1. MgZr4In5 (P4/mmm): HSEsol theoretical band gap 0.0 eV
2. FeB-type titanium monosilicide (Pnma, No. 62), [010]–[001] shear strain: +1.5%: DFT (PBEsol) DOS within ~0.2 eV of EF 0.299 states/eV per atom, strain energy per atom 1.009 meV per atom, tangential stress 1.482 GPa